{"formula": "the reactant complex of the gas-phase abstraction TaF5 + SiH3 → TaF4 + SiH3F", "case": "doublet", "xc": "PW6B95-D3(BJ)//ωB97X-D3(BJ)", "remark": "not checked against measurements; strong spin-orbit coupling is left out", "enthalpy at 298 K relative to the separated reactants [kJ/mol]": -25.2}
{"formula": "reactant complex (RC) of the protolysis MoCl5(g) + N2H4(g) → Mo(NH2NH)Cl4(g) + HCl(g)", "case": "spin-1/2 state", "xc": "PW6B95-D3(BJ)//ωB97X-D3(BJ)", "remark": "not checked against measurements", "enthalpy at 298 K relative to the separated reactants [kJ/mol]": -116.6}
{"formula": "reactant complex of the gas-phase oxidative addition CoCp(CO) + SiH2Cl2 → CoH(SiHCl2)Cp(CO)", "case": "spin triplet", "xc": "r²SCAN-D4//ωB97X-D3(BJ)", "remark": "not checked against measurements", "enthalpy at 298 K relative to the separated reactants [kJ/mol]": -12.1}
{"formula": "intermediate of the gas-phase reaction MoOF4 + HOSiH2OSiH2OH → MoO(OSiH2OSiH2OH)F3 + HF", "case": "singlet, whose only reacting bonds are the old H-O and the new H-F, off the path; path: proton relay through the neighboring OH; second reactant: a molecular model of a pair of neighbouring silanols; surface modeled: silica", "xc": "r²SCAN-D4//ωB97X-D3(BJ)", "remark": "not checked against measurements", "enthalpy at 298 K relative to the separated reactants [kJ/mol]": -81.9}